First-principles data

RPBE//r2SCAN+rVV10 predicts that the etch step (*Ge)(*GeH)2Ge• + COF2(g) → (*Ge)(*GeH)2GeF + COF(g) (the dangling bond taking F from COF2) on Ge(110), with one H on each top Ge atom (1.36 nm² cell) (remark: r2SCAN+rVV10 missed its lab check on barriers; semilocal DFT tends to lower or remove radicals' barriers) has a forward barrier from the adsorbed state of 1.24 eV, an E(TS) − E(separated reactants) of 1.30 eV, a reverse activation energy relative to the adsorbed products of 0.80 eV and an overall reaction barrier, taken as the greatest climb from any state to a later one on the energy profile including desorption of 1.30 eV. r2SCAN+rVV10 gives the reaction AlMe2* → AlMe* + Me* (further dissociation; following AlMe3 → AlMe2* + Me*; the grafted Al is bonded to three N and one Si of the surface) on bare β-Si3N4(0001) (1.50 nm² cell) (remark: not checked against measurements; a ligand had already left the adsorbed group, unlike in the equation; a lower path may exist; the starting fragment isn't quite the equation's) an Ea of 1.19 eV and an Ea,rev of 0.88 eV. RPBE//r2SCAN+rVV10 predicts that the reaction AsH2C(CH3)3(g) → AsHC(CH3)3* + H* (dissociative adsorption; AsHC(CH3)3 goes to the In atom and H to the P atom) at two bonded surface atoms (bare In and bare P) on clean InP(111)A-(2×2) surface (1.80 nm² cell) (remark: r2SCAN+rVV10 missed its lab check on barriers) has an Ea (relative to the adsorbed state) of 0.90 eV, an apparent activation energy (TS relative to the separated reactants) of 0.91 eV and an Ea,rev of 1.12 eV. r2SCAN+rVV10 gives the reaction O-H* + O-GeF3* → (O)2GeF2* + HF (later ligand exchange; following O-H* + GeF4 → O-GeF3* + HF; the grafted Ge is bonded to one O and one OH of the surface) on amorphous SiO2 with 4.1 OH per nm² (1.45 nm² cell) (remark: this method missed its lab check on barriers; one patch of a glass that a learned potential made) an Ea of 0.94 eV and a reverse activation energy from the adsorbed products of 0.47 eV. r2SCAN+rVV10 gives the etch step (*Cl)3(*O)(*OH)ZrCl → the surface without it + ZrCl4(g) (ZrCl4 leaving; once the site has reacted with 4 HCl) on clean m-ZrO2 (001) surface (1.07 nm² cell) (remark: not checked against measurements; the products lie above the transition state; the saddle covers only part of the step; the surface is metastable, as it has a lower form) an Ea of 1.97 eV and an overall reaction barrier, taken as the greatest climb from any state to a later one on the energy profile including desorption of 2.65 eV. r2SCAN+rVV10 gives the etch step (*Si)2(*SiH)SiBr + Br2(g) → (*Si)2SiBr2 + *SiHBr (Br2 breaking the Si-Si dimer bond) on Si(100)-2×1 with the dangling bond of every dimer atom saturated by one H (1.18 nm² cell) (remark: this method missed its lab check on barriers; a lower path may exist; for an etchant aimed at that atom, though a free one may go elsewhere) a forward barrier from the adsorbed state of 0.46 eV, an E(TS) − E(separated reactants) of 0.09 eV and an overall forward barrier (maximum energy rise between any two states in reaction order) of 0.46 eV. RPBE//r2SCAN+rVV10 predicts that the reaction SiHCl3(g) → SiCl3* + H* (dissociative adsorption) at the two atoms of one dimer (bare Si and bare Si) on otherwise H-covered 3C-SiC(001)-2×1 (1.52 nm² cell) (remark: r2SCAN+rVV10 missed its lab check on barriers) has an Ea (relative to the adsorbed state) of 0.42 eV, an apparent activation energy (TS relative to the separated reactants) of 0.71 eV, an Ea,rev of 2.46 eV and a max(Ej − Ei) over all states i and later states j of the reaction path of 0.71 eV. RPBE//r2SCAN+rVV10 gives the ligand transfer F* + SnCl4 → Cl* + SnFCl3, which hands Cl to the added Al atom (originally bonded to 5 F) on alpha-AlF3 (01-12) slab with one surplus AlF3 formula unit on the surface (1.92 nm² cell) (remark: r2SCAN+rVV10 missed its lab check on barriers; a lower path may exist) an activation energy Ea, referenced to the adsorbed state of 0.91 eV, an energy of the transition state relative to the isolated reactants of 1.08 eV, a reverse activation energy from the adsorbed products of 1.04 eV and an effective barrier including desorption, defined as the largest rise from any state to a later state of 1.08 eV. r2SCAN+rVV10 predicts that the etch step *Ni + *Cl → NiCl(g) (the Ni is an adatom, and takes Cl from the terrace) on Ni(111) whose terrace holds 1.2 Cl atoms per nm² (0.83 nm² cell) (remark: not checked against measurements; a higher saddle may lie on the way) has an Ea of 0.17 eV and a reverse activation energy from the adsorbed products of 0.09 eV. rev-vdW-DF2//r2SCAN+rVV10 gives the reaction AsH3(g) + CH3* → AsH2* + CH4(g) (exchange with a surface group; the molecule's H atom bonds to the surface group's C atom, and the rest of the molecule stays on the surface) at a surface In atom on otherwise clean (110)-oriented InSb surface (a neighbouring Sb bears H, 1.80 nm² cell) (remark: not checked against measurements) an Ea (relative to the adsorbed state) of 0.95 eV, an apparent activation energy (TS relative to the separated reactants) of 0.50 eV and a reverse activation energy from the adsorbed products of 1.61 eV. rev-vdW-DF2//r2SCAN+rVV10 gives the etch step *TiCl2 + HCl(g) → *TiCl2-Cl + H (on 1 O) (HCl splitting its H-Cl bond; once the site has reacted with 2 HCl) on anatase TiO2(001) without adsorbates (1.28 nm² cell) (remark: not checked against measurements; the reference surface relaxed to a lower form; the surface is metastable, as it has a lower form) an activation energy Ea, referenced to the adsorbed state of 0.06 eV, an energy of the transition state relative to the isolated reactants of -0.17 eV, a reverse reaction barrier of 0.46 eV and a largest cumulative energy rise between any state and a later one on the reaction pathway of 0.06 eV. RPBE//r2SCAN+rVV10 gives the ligand transfer F* + HfCl4 → Cl* + HfFCl3, which hands Cl to a top Zn atom (originally bonded to 4 F and 1 O) on fluorinated wurtzite ZnO(10-10) with 11.9 F/nm² (1.34 nm² cell) (remark: r2SCAN+rVV10 missed its lab check on barriers; a higher saddle may lie on the way; the saddle may be that of another motion; the surface is metastable, as it has a lower form) an activation energy Ea, referenced to the adsorbed state of 0.38 eV, an energy of the transition state relative to the isolated reactants of 0.05 eV and a reverse activation energy from the adsorbed products of -0.21 eV. r2SCAN+rVV10 gives the reaction O-H* + BBr3 → O-BBr2* + HBr (first ligand exchange) on hydroxylated m-HfO2(-111) slab carrying 2.3 terminal OH and 2.3 bridging OH groups per square nanometre (1.31 nm² cell) (remark: this method missed its lab check on barriers; a higher saddle may lie on the way; a lower path may exist; the products lie above the transition state; the saddle covers only a later part of the step) a forward activation energy Ea (from the initial state) of 0.51 eV and a ΔE‡ relative to separated reactants of -2.18 eV. HSE06-D3(BJ)//r2SCAN+rVV10 gives the reaction O-H* + Si2Cl6 → O-Si(SiCl3)Cl2* + HCl (first ligand exchange; SiCl3 = trichlorosilyl) on Si0.5Ge0.5(100), with OH on each dimer's Si and H on its Ge, on alternate sides of the row (1.22 nm² cell) (remark: r2SCAN+rVV10 missed its lab check on barriers; one random arrangement of the alloy) an Ea (relative to the adsorbed state) of 0.57 eV, an apparent activation energy (TS relative to the separated reactants) of -0.14 eV, a reverse activation energy from the adsorbed products of 0.92 eV and an energetic span of the reaction path, desorption included (largest rise from any state to a later one) of 0.57 eV. rev-vdW-DF2//r2SCAN+rVV10 predicts that the etch step *Ge + *OH + HCl(g) → *Ge-Cl + H2O(g) (HCl turning OH into H2O; once the site has reacted with 1 HCl) on clean rutile-type GeO2(110) (1.07 nm² cell) (remark: not checked against measurements; sensitive to the slab's thickness) has a forward barrier from the adsorbed state of 0.09 eV, an E(TS) − E(separated reactants) of -0.41 eV and a reverse activation energy relative to the adsorbed products of 0.14 eV. rev-vdW-DF2//r2SCAN+rVV10 gives the etch step (*NH)2(*O)SiF + HF(g) + HF(g) → (*NH)(*O)SiF2 + *NH2 + HF(g) (HF breaking the Si-N back bond, with a second HF as the proton's relay) on amorphous Si2N2O with 1.7 NH2, 3.4 OH and 3.4 NH per nm² (at the Si that starts bonded to F at 1.59, O at 1.64, N at 1.69 and N at 1.71 Å, whose 1.71 Å bond breaks, 1.18 nm² cell) (remark: r2SCAN+rVV10 missed its lab check on barriers; a higher saddle may lie on the way; a proton is already shared or passed in the adsorbed state; its edge-sharing tetrahedra may be unusually reactive; one patch of a glass that a learned potential made; one site of one small amorphous model; the saddle covers only a later part of the step; the saddle covers only part of the step; the surface is metastable, as it has a lower form) a forward barrier from the adsorbed state of 0.81 eV. PBE0-D3(BJ) on r2SCAN+rVV10 geometries predicts that the reaction Ga-O + CH3OH → Ga-OCH3 + H-O of one molecule with one Ga-O bond in a-InGaZnO4 (at one 1.84 Å bond picked for a low transition state, with the attacked Ga bonded to 4 O, and the leaving O to 3 Ga at angles of 114° and 152° to the bond) (remark: barely checked against measurements; a learned potential made the glass; other bonds change too; probably about 0.2 eV too low, to judge by coupled cluster on molecules; the search is unsure in glasses with a metal; includes the molecule's move from another atom, where it may react more easily; the attacked bond doesn't fully break; a higher saddle may lie on the way) has an E_act with respect to the molecule's most favorable state next to the bond of 0.46 eV. r2SCAN+rVV10 predicts that the etch step XeF2(g) → F (on 1 W) + XeF (near the surface, with no covalent bond to it) (XeF2 breaking its Xe-F bond) on bare tetragonal W2N(001), of the β-Mo2N type (1.46 nm² cell) (remark: not checked against measurements; no saddle was found; the surface is metastable, as it has a lower form) has an activation barrier from the start of the path of 0.00 eV. RPBE//r2SCAN+rVV10 predicts that the etch step Cl2(g) → Cl (on 1 Al) + Cl (on 1 O), with the surface's O-Al formed (Cl2 breaking its Cl-Cl bond) on pristine α-Al2O3(0001) (1.37 nm² cell) (remark: not checked against measurements) has an activation energy Ea, referenced to the adsorbed state of 0.61 eV, an energy of the transition state relative to the isolated reactants of 0.37 eV and a reverse reaction barrier of 0.56 eV. RPBE//r2SCAN+rVV10 gives the reaction N2H4(g) + H* → N2H3* + H2(g) (exchange with a surface group; the molecule's H atom bonds to the surface group's H atom, and the rest of the molecule stays on the surface) at a surface Al atom on H-covered AlN(0001) (H on three top atoms in four, 1.00 nm² cell) (remark: not checked against measurements) a forward barrier from the adsorbed state of 0.51 eV and a ΔE‡ relative to separated reactants of -1.87 eV.